Computed values

[ωB97X-D3(BJ)] gaseous Ru(acac)2(CO)⁻, doublet, anion of: bis(acetylacetonato)(carbonyl)ruthenium: highest Hirshfeld spin population on one acetylacetonato ligand = 0.07, Hirshfeld spin on the bound CO = 0.01